First-principles data

Task: estimate the r2SCAN result for Ir4MgTm3 (space group R-3m).
Answer: ΔEf -0.87 eV/atom

Q: What does rev-vdW-DF2 give for Li2Cs2As (space group P-3m1)?
A: The ΔEf is -0.47 eV/atom.

Q: What does r2SCAN give for GaNi3Mn (space group I4/m)?
A: The ΔEf is -0.31 eV/atom.

Task: estimate the r2SCAN result for GaInCu2S4 (space group I-4).
Answer: ΔEf -0.68 eV/atom